NbSnS<sub>2</sub>Se<sub>2</sub> in P2/m was studied in r²SCAN+rVV10, where its electronic density of states near the Fermi level (within about 0.4 eV) equals 0.347 states/eV per atom.
Ti3Co3Si2Ge in P-6 was studied in revPBE, where its electronic density of states near the Fermi level (within about 0.4 eV) equals 0.762 states/eV per atom, its spin polarisation near the Fermi level equals 4.05 % and its maximum local spin moment equals 0.177 μB.
NbTaSi<sub>2</sub> in Pmm2 was studied in DFT (PBEsol), where its electronic density of states near the Fermi level (within about 0.4 eV) equals 0.406 states/eV per atom.
Within DFT (PBEsol), the point defect C<sub>N</sub> (site 3 of 5) in TaNb<sub>4</sub>N<sub>5</sub> in Amm2 (doped with 10% carbon) is found to have an electronic density of states near the Fermi level (within about 0.4 eV) of 0.264 states/eV per atom.